formula; space group; system; theory; calculated band gap [eV]
PbAlS2F; P4/mmm; +6.75% shear strain between [001] and [100]; HSE06@PBE; 1.00